DFT results

1. WTi3O8 (Cmmm), neutral O vacancy (site 1 of 3), 24-atom cell: PBE M_tot per cell 0.236 μ_B, highest spin moment of any atom 0.057 μ_B
2. NiPd₃AgCuIn₂ (Pm): SevenNet-0 (machine-learned potential) mixing energy relative to Ni₄AgCuIn₂ and Pd₄AgCuIn₂ in the Pm structure 14.47 meV/atom
3. low cristobalite (silicon(IV) oxide), neutral missing oxygen atom, 24-atom simulation cell, Si-rich chemical potentials: r2SCAN (remark: doubtful: it includes the strain energy of another functional's geometry) formation energy 1.06 eV
4. nickel tin antimonide (Ni₃Sn₂Sb₂) (C2/m), (001) surface, 10.1 Å slab: MACE-MPA-0 (machine-learned potential) surface energy γ 0.59 J/m²
5. CsCl-type SiCo: PBE (remark: doubtful) density of states within about 0.4 eV of the Fermi energy 0.631 states/eV per atom, spin polarization near the Fermi level -39.04 %
6. GeSi2 (C2/m), (001) surface, 4.5 Å film, hydrogen-capped: HSE06@PBE VBM depth below vacuum 5.47 eV
7. (101̄1) corundum-type diindium trisulfide surface, 11.0 Å slab: PBE theoretical bandgap 0.89 eV [experimental value: bulk In2S3 (β, I41/amd): band gap 2.1 eV (indirect)]
8. WN (tungsten mononitride) (P6₃/mmc), tantalum-on-tungsten substitution (site 2 of 2), substituted fraction x = 1/16: r2SCAN (remark: doubtful) substitutional energy -1.91 eV
9. ordered Cd₀.₅Zn₀.₅O (P3m1): HSE06 theoretical maximum bandgap in the neighbourhood of the Fermi energy 1.269 eV, theoretical energy gap between occupied and unoccupied states 1.269 eV
10. ordered BaSi₁.₂₅Ge₀.₇₅ (C2): LDA (remark: doubtful: it includes the strain energy of another functional's geometry) ΔH_f -0.46 eV atom⁻¹
11. RhPd (R-3m), (10-11) surface, 7.0 Å film: PBEsol mean nearest-neighbor separation 2.617 Å, separation of the film's two opposite outermost atomic planes 6.294 Å, shortest interatomic distance 2.571 Å
12. Pb3Sn2S5 (C2/m), (010) surface, 4.2 Å film: PBEsol VBM depth below vacuum 4.85 eV
13. MgNb2O5 (Cmcm), (001) surface, 4.9 Å film: PBE theoretical lowest direct bandgap 1.194 eV
14. zirconium ruthenium carbide (Zr₂RuC) (P6₃/mmc), neutral zirconium self-interstitial, supercell size: 32 atoms: r2SCAN (remark: doubtful: the cell's symmetry or starting geometry may have kept it from a lower structure) largest displacement of a host atom 0.465 Å
15. KRbZrF6 (P-3m1): PET-MAD-S 1.6 (machine-learned potential) compression modulus 30 GPa
16. Mg₆S₄TeSe (P3): PET-MAD-S 1.6 (machine-learned potential) compression modulus 51 GPa
17. scandium aluminum nitride (ScAl₂N₃) (P3̄m1), carbon-on-nitrogen substitution (next to 1 Al and 4 Sc), substituted fraction x = 1/18: HSE03 theoretical maximum bandgap in the neighbourhood of the Fermi energy 2.491 eV, theoretical energy gap between occupied and unoccupied states 0.000 eV, highest spin moment of any atom 0.311 μ_B
18. 6H-plumbous iodide, tellurium-on-iodine substitution (site 3 of 6), substituted fraction x = 1/24: r2SCAN M_tot per cell 1 μ_B, highest spin moment of any atom 0.284 μ_B
19. CoCu2Ti (P4mm), (110) surface, 4.3 Å film: PBE electron work function 4.34 eV
20. ordered Al₃Si₀.₅Ge₀.₅ (P6̄m2): PBE density of states within about 0.4 eV of the Fermi energy 0.437 states/eV per atom
21. WSeTe (P3̄m1), 2D slab, 1-layer slab: PBE+rVV10L (remark: doubtful) EA 3.92 eV
22. lithium copper bismuth oxide (LiCuBi₂O₆) (R32): PBE cell volume per atom 13.1 Å^3/atom
23. (010) monoclinic hafnium(IV) oxide surface (P2₁/c), 5.2 Å slab: PBEsol surface energy γ 2.69 J/m²
24. Fe-Ir-Al compound FeIrAl₂ (Fm3̄m): WC (remark: doubtful) density of states within about 0.4 eV of the Fermi energy 0.606 states/eV per atom